{"formula": "bare GaAs(110)", "case": "surface Ga atom (bonded to H and 3 As; 0.1 Å below the adsorbate-free surface's top heavy atom) beside the adsorbed product of the step H2 → H* + H* (H2 dissociates at a bond to H), coverage 0.74 per nm²", "xc": "r2SCAN+rVV10", "remark": "the product may have lower forms", "d_Ga-H [Å]": 1.55, "minimum Ga–As bond length [Å]": 2.44, "longest Ga–As bond [Å]": 2.54}